First-principles data

Within r2SCAN+rVV10, cubic TiNbMo$_{2}$ (Fm-3m, no. 225) is found to have a mean density of states in a window of roughly ±0.2 eV centred on E$_{F}$ of 1.107 states/eV per atom and an average v$_{F}$ of 5.143 10⁵ m/s. Within r²SCAN, orthorhombic Sr$_{3}$Ru$_{2}$NiO$_{9}$ (Cmcm, no. 63) is found to have a total magnetic moment per atom of 0.40 μB per atom.